Calculated properties

* La6ZnBi2 (space group P-62m), (10-10) surface, 7.5 Å film: DFT-HSE06 work function 2.56 eV
* In8As3Sb5 (space group R3m), Vac_In[0] (site 2 of 8), 48-site supercell: B3LYP largest spin moment on one atom 0.090 μB
* monoclinic wolframite-type CuWO4 (space group P2/c), (010) surface, 16.6 Å film: DFT-r2SCAN (remark: not the ground state) electron affinity 7.29 eV
* SrPb4Se4S (space group Immm): PET-OMat-S (machine-learned potential) formation energy -0.86 eV per atom